1. HfIr₃(111) contact on InGaO₃(0001): r2SCAN+rVV10 with HSE06 band edges (remark: this method failed a lab check: a barrier's change between two metals on one substrate) electron barrier 0.70 eV, hole barrier 2.59 eV
2. junction between LaAl₀.₅Lu₀.₅O₃ and NaTaO₃ on a (001) SrTiO₃ substrate: a dielectric-dependent hybrid + SOC hole barrier from the first layer into the second 0.411 eV, calculated first layer's gap 6.658 eV, calculated second layer's gap 4.452 eV